With r2SCAN meta-GGA, we obtain for CdAuF5 in P-1, triclinic (remark: doubtful) an average electron effective mass of 4.23 mₑ.